First-principles data

transition-state theory on r2SCAN+rVV10 predicts that the reaction H* + H* → H2(g) (recombinative desorption) at two top atoms that face each other across a trough (Al-H and As-H) on otherwise pristine AlAs(110) surface (1.36 nm² supercell) (remark: this method missed its lab check on barriers) has a log10 of the rate constant of crossing the barrier in s⁻¹ (400 °C) of 9.1, a log10 of the rate constant of crossing the barrier in s⁻¹ (550 °C) of 9.8 and a log10 of the rate constant of crossing the barrier in s⁻¹ (700 °C) of 10.3.

transition-state theory on HSE06-D3(BJ)//r2SCAN+rVV10 gives the reaction O-Si(NMe2)3* + NH3 → O-Si(NH2)(NMe2)2* + HNMe2 (co-reactant's ligand exchange; following O-H* + Si(NMe2)4 → O-Si(NMe2)3* + HNMe2; the grafted Si is bonded to one O of the surface) on (101)-oriented alpha-cristobalite SiO2 with a silanol number of 4.9 OH/nm2 (all single silanols) (1.63 nm² supercell) (remark: r2SCAN+rVV10 missed its lab check on barriers; a higher saddle may lie on the way) a log10 of the rate constant of crossing the barrier in s⁻¹ (from the adsorbed state, 300 °C) of -3.9 and a log10 of the rate constant of crossing the barrier in s⁻¹ (from the adsorbed state, 400 °C) of -1.8.

transition-state theory on rev-vdW-DF2//r2SCAN+rVV10 gives the etch step (*Ge)2(*GeH)Ge(OH) + HF(g) + HF(g) → (*Ge)2GeF(OH) + *GeH2 + HF(g) (HF breaking the Ge-Ge dimer bond, with a second HF as the proton's relay) on (100) face of germanium in the 2×1 reconstruction, with each dimer passivated by one OH and one H and OH confined to one side of the row (Ge site (starting bonds O 1.80, Ge 2.44, Ge 2.45, Ge 2.51 Å) whose 2.51 Å bond is broken, cell area 1.28 nm²) (remark: r2SCAN+rVV10 missed its lab check on barriers; the relay never takes the proton) a log10 of the rate constant of crossing the barrier in s⁻¹ (from the adsorbed state, 25 °C) of -12.6, a log10 of the rate constant of crossing the barrier in s⁻¹ (from the adsorbed state, 250 °C) of -1.2 and a log10 of the rate constant of crossing the barrier in s⁻¹ (from the adsorbed state, 600 °C) of 4.9.

transition-state theory on rev-vdW-DF2//r2SCAN+rVV10 gives the reaction O-H* + O-In(acac)2* → (O)2In(acac)* + Hacac (later ligand exchange; following O-H* + In(acac)3 → O-In(acac)2* + Hacac; the grafted In is bonded to one O and one OH of the surface) on hydroxylated bixbyite In2O3(111) surface with a bridging OH density of 3.4 nm⁻² (1.78 nm² surface cell) (remark: r2SCAN+rVV10 missed its lab check on barriers; a higher saddle may lie on the way; may be largely strain; the products lie above the transition state) a log10 of the rate constant of crossing the barrier in s⁻¹ (100 °C) of -12.6, a log10 of the rate constant of crossing the barrier in s⁻¹ (200 °C) of -7.2, a log10 of the rate constant of crossing the barrier in s⁻¹ (300 °C) of -3.7 and a log10 of the rate constant of crossing the barrier in s⁻¹ (400 °C) of -1.2.

transition-state theory on rev-vdW-DF2//r2SCAN+rVV10 gives the etch step *Zn + *OH + HF(g) → *Zn-F + H2O(g) (HF turning OH into H2O) on hydroxylated wurtzite ZnO(10-10), with 3.0 terminal OH, 3.0 bridging OH and 3.0 H2O per nm² (1.34 nm² cell) (remark: not checked against measurements; the products lie above the transition state) a log10 of the rate constant of crossing the barrier in s⁻¹ (from the adsorbed state, 25 °C) of 9.2, a log10 of the rate constant of crossing the barrier in s⁻¹ (from the adsorbed state, 250 °C) of 10.7 and a log10 of the rate constant of crossing the barrier in s⁻¹ (from the adsorbed state, 600 °C) of 11.4.

transition-state theory on rev-vdW-DF2//r2SCAN+rVV10 predicts that the reaction GeH3SiH3(g) → GeH3* + SiH3* (dissociative adsorption) at the two atoms of one dimer (bare Si and bare Si) on otherwise H-passivated Si(001)-(2 × 1) surface (2.36 nm² supercell) (remark: r2SCAN+rVV10 missed its lab check on barriers; a lower path may exist) has a log10 of the rate constant of crossing the barrier in s⁻¹ (from the adsorbed state, 800 °C) of 8.8 and a log10 of the rate constant of crossing the barrier in s⁻¹ (from the adsorbed state, 1000 °C) of 9.4.

transition-state theory on RPBE//r2SCAN+rVV10 predicts that the reaction N2H4(g) → N2H3* + H* (dissociative adsorption; N2H3 goes to the In adatom and H to the N rest atom) at an adatom and the nearest rest atom (bare In and bare N) on clean InN(000-1) surface with indium adatoms in a (2×2) arrangement (1.30 nm² surface cell) (remark: r2SCAN+rVV10 missed its lab check on barriers) has a log10 of the rate constant of crossing the barrier in s⁻¹ (from the adsorbed state, 400 °C) of 11.6, a log10 of the rate constant of crossing the barrier in s⁻¹ (from the adsorbed state, 550 °C) of 11.8 and a log10 of the rate constant of crossing the barrier in s⁻¹ (from the adsorbed state, 700 °C) of 12.0.

transition-state theory on r2SCAN+rVV10 gives the reaction SiH3* + H* → SiH2* + H2(g) (elimination from an adsorbed fragment; the group's H leaves with the other site's H) at an atom of a step's edge and a top atom bonded to it (C-SiH3 and Si-H) on otherwise H-terminated 4H-SiC(0001) with bilayer steps (2.62 nm² surface cell) (remark: not checked against measurements) a log10 of the rate constant of crossing the barrier in s⁻¹ (from the start of the path, 1100 °C) of 2.3, a log10 of the rate constant of crossing the barrier in s⁻¹ (from the start of the path, 1350 °C) of 4.1 and a log10 of the rate constant of crossing the barrier in s⁻¹ (from the start of the path, 1600 °C) of 5.4.

transition-state theory on HSE06-D3(BJ)//r2SCAN+rVV10 gives the reaction O-H* + (O)2InMe* → (O)3In* + CH4 (later ligand exchange; following O-H* + InMe3 → O-InMe2* + CH4 and then O-H* + O-InMe2* → (O)2InMe* + CH4; the grafted In is bonded to two O and one OH of the surface) on hydroxylated α-Al2O3(0001), with 15.3 bridging OH per nm² (1.37 nm² supercell) (remark: r2SCAN+rVV10 missed its lab check on barriers) a log10 of the rate constant of crossing the barrier in s⁻¹ (from the start of the path, 100 °C) of -14.8, a log10 of the rate constant of crossing the barrier in s⁻¹ (from the start of the path, 200 °C) of -9.0, a log10 of the rate constant of crossing the barrier in s⁻¹ (from the start of the path, 300 °C) of -5.3 and a log10 of the rate constant of crossing the barrier in s⁻¹ (from the start of the path, 400 °C) of -2.6.

transition-state theory on HSE06-D3(BJ)//r2SCAN+rVV10 predicts that the reaction GaCH3(g) + H* → GaH(CH3)* (insertion in a surface bond) at a surface Ge atom next to Ge on H-covered Si(001)-2×1 (2.36 nm² cell) (remark: not checked against measurements) has a log10 of the rate constant of crossing the barrier in s⁻¹ (from the adsorbed state, 800 °C) of 8.1 and a log10 of the rate constant of crossing the barrier in s⁻¹ (from the adsorbed state, 1000 °C) of 8.7.

transition-state theory on rev-vdW-DF2//r2SCAN+rVV10 gives the reaction CH3* + H* → CH4(g) (recombinative desorption) at a threefold atom at the trench's edge and the dimer atom that it bears (In-CH3 and As-H) on otherwise clean InAs(001)-β2(2×4) surface (2.96 nm² surface cell) (remark: r2SCAN+rVV10 missed its lab check on barriers; a higher saddle may lie on the way) a log10 of the rate constant of crossing the barrier in s⁻¹ (400 °C) of 2.1, a log10 of the rate constant of crossing the barrier in s⁻¹ (550 °C) of 4.2 and a log10 of the rate constant of crossing the barrier in s⁻¹ (700 °C) of 5.5.

transition-state theory on r2SCAN+rVV10 predicts that the ligand transfer F* + Ga(CH3)3 → CH3* + GaF(CH3)2, which hands CH3 to a top Al atom (originally bonded to 4 F and 2 O) on AlOF in the amorphous phase (1.39 nm² surface cell) (remark: this method missed its lab check on barriers; a higher saddle may lie on the way; a lower path may exist; one site of one small amorphous model; the barrier may be largely the molecule's release from another site; the products lie above the transition state; the starting site has a lower form) has a log10 of the rate constant of crossing the barrier in s⁻¹ (from the adsorbed state, 150 °C) of 1.3, a log10 of the rate constant of crossing the barrier in s⁻¹ (from the adsorbed state, 250 °C) of 3.3 and a log10 of the rate constant of crossing the barrier in s⁻¹ (from the adsorbed state, 350 °C) of 4.7.

transition-state theory on rev-vdW-DF2//r2SCAN+rVV10 gives the reaction O-H* + O-SiH(NMe2)2* → (O)2SiH(NMe2)* + HNMe2 (later ligand exchange; following O-H* + SiH(NMe2)3 → O-SiH(NMe2)2* + HNMe2; the grafted Si is bonded to one O of the surface) on hydroxylated m-HfO2(-111) (2.3 terminal OH nm⁻², 2.3 bridging OH nm⁻²) (1.31 nm² supercell) (remark: r2SCAN+rVV10 missed its lab check on barriers; a higher saddle may lie on the way; other bonds change too) a log10 of the rate constant of crossing the barrier in s⁻¹ (100 °C) of 2.5, a log10 of the rate constant of crossing the barrier in s⁻¹ (200 °C) of 4.8, a log10 of the rate constant of crossing the barrier in s⁻¹ (300 °C) of 6.4 and a log10 of the rate constant of crossing the barrier in s⁻¹ (400 °C) of 7.5.

transition-state theory on ωB97M-V//r2SCAN+rVV10 gives the reaction TiCl3* → TiCl2* + Cl* (further dissociation; following TiCl4 → TiCl3* + Cl*; the grafted Ti is bonded to two O of the surface) on bare monoclinic ZrO2(-111) (1.33 nm² surface cell) (remark: not checked against measurements) a log10 of the rate constant of crossing the barrier in s⁻¹ (100 °C) of 11.4, a log10 of the rate constant of crossing the barrier in s⁻¹ (200 °C) of 11.6, a log10 of the rate constant of crossing the barrier in s⁻¹ (300 °C) of 11.8 and a log10 of the rate constant of crossing the barrier in s⁻¹ (400 °C) of 11.9.

transition-state theory on r2SCAN+rVV10 predicts that the ligand transfer F* + AlCl(CH3)2 → CH3* + AlFCl(CH3), which hands CH3 to a top Zr atom (originally bonded to 6 F) on β-ZrF4 (-111) facet (1.80 nm² surface cell) (remark: this method missed its lab check on barriers; a higher saddle may lie on the way; a lower path may exist; the barrier may be largely the molecule's release from another site; the products lie above the transition state) has a log10 of the rate constant of crossing the barrier in s⁻¹ (from the adsorbed state, 150 °C) of 7.2, a log10 of the rate constant of crossing the barrier in s⁻¹ (from the adsorbed state, 250 °C) of 8.0 and a log10 of the rate constant of crossing the barrier in s⁻¹ (from the adsorbed state, 350 °C) of 8.5.

transition-state theory on ωB97M-V//r2SCAN+rVV10 gives the ligand transfer F* + Zn(C2H5)2 → C2H5* + ZnF(C2H5), which hands C2H5 to a top Al atom (originally bonded to 5 F) on five-coordinate site of α-AlF3(01-12) (1.92 nm² surface cell) (remark: r2SCAN+rVV10 missed its lab check on barriers; a lower path may exist; the products lie above the transition state) a log10 of the rate constant of crossing the barrier in s⁻¹ (from the adsorbed state, 150 °C) of 4.7, a log10 of the rate constant of crossing the barrier in s⁻¹ (from the adsorbed state, 250 °C) of 6.1 and a log10 of the rate constant of crossing the barrier in s⁻¹ (from the adsorbed state, 350 °C) of 7.1.